[DFT-LDA] spinel ZnGa2O4 [Fd-3m]: calculated largest gap near EF = 2.581 eV, calculated HOMO-LUMO energy gap ΔEHL = 2.581 eV
[r2SCAN meta-GGA] K2BaMnV2O8 [P-3m1]: calculated largest gap near EF = 2.229 eV, calculated HOMO-LUMO energy gap ΔEHL = 2.229 eV
[r2SCAN+rVV10] Bi2InSb3Te9 [P3m1]: calculated largest gap near EF = 0.231 eV, calculated HOMO-LUMO energy gap ΔEHL = 0.231 eV
[DFT-LDA] mullite-type Bi2Al4O9, H_{O} center (site 3 of 4), 1 of 18 replaced: calculated largest gap near EF = 2.550 eV, calculated HOMO-LUMO energy gap ΔEHL = 0.000 eV
[r2SCAN0+SOC] orthorhombic PbZrO3, Hf_{Zr} center, 1 of 8 replaced: calculated largest gap near EF = 4.625 eV, calculated HOMO-LUMO energy gap ΔEHL = 4.625 eV
[PBE0] Cd5S2Se3 [Cm], Al_{Cd} center (site 4 of 5), 1 of 15 replaced: calculated largest gap near EF = 1.274 eV, calculated HOMO-LUMO energy gap ΔEHL = 0.000 eV
[DSH] RbKPdC2 [P3m1], Si substituting for C (site 2 of 2), 1 in 12: calculated largest gap near EF = 2.597 eV, calculated HOMO-LUMO energy gap ΔEHL = 2.597 eV
[DFT (PBEsol)] Sc2O2ClBr, Te_{Br} center in a sheet, 1 of 4 replaced: calculated largest gap near EF = 1.726 eV, calculated HOMO-LUMO energy gap ΔEHL = 0.000 eV